When the (100) surface of Ir4CuGa3 in I4/mmm (8.5 Å film) is calculated with GGA-PBEsol, the electron work function is 5.16 eV.
We ran r²SCAN on a neutral P vacancy (site 1 of 3) in Ga8P5Sb3 in R3 (32-atom cell) and found that its average outward relaxation of the first-neighbor shell around the defect is 0.003 Å and its greatest distance moved by any host atom is 0.961 Å.
When Y₃IrO₇ in Cmcm is calculated with GGA-PBEsol, the net magnetic moment μ is 0.16 μB per atom.
We ran r²SCAN on BaMgGa₄ in P6/mmm and found that its formation energy from the elements is -0.38 eV/atom.
When TaIrCo in P6₃/mmc is calculated with HSE06, the elastic stiffness coefficient c33 is 578.9 GPa, the elastic stiffness coefficient c44 is 128.6 GPa and the Poisson's ratio (Hill) is 0.292.
When Zr₆TiV₃Ag₂ in I4mm is calculated with GGA-PBEsol (remark: doubtful), the net magnetic moment μ is 0.04 μB per atom.
When Na₂HgSe₂ in I4/mmm is calculated with SCAN (remark: doubtful: it includes the strain energy of another functional's geometry), the formation energy from the elements is -0.85 eV/atom.
When a (1 0 0) slab of KCeSe₄ in P4/nbm (9.4 Å film) is calculated with GGA-PBEsol, the spin polarisation in the vicinity of the Fermi level is 84.66 % and the largest on-site spin moment is 0.859 μ_B.
We ran MS-PBEl on Ba₂Sr₂HfTiS₈ in Amm2 (remark: doubtful: it includes the strain energy of another functional's geometry) and found that its formation energy from the elements is -1.86 eV/atom.
We ran SG4 on Sc₅Co₂In₄ in Pbam and found that its density of electronic states g(E) within roughly 0.4 eV on either side of the Fermi level is 0.676 states/eV per atom.
When a nanosheet of Sn₂Se₃ in R3̄m (3 layers) is calculated with r2SCAN+D3(BJ), the density of electronic states g(E) within roughly 0.2 eV on either side of the Fermi level is 0.352 states/eV per atom.
When a (101̄0) slab of CeRhPb in P6̄2m (13.1 Å film) is calculated with GGA-PBEsol, the density of electronic states g(E) within roughly 0.2 eV on either side of the Fermi level is 2.050 states/eV per atom, the spin polarisation in the vicinity of the Fermi level is 42.34 % and the largest on-site spin moment is 0.635 μ_B.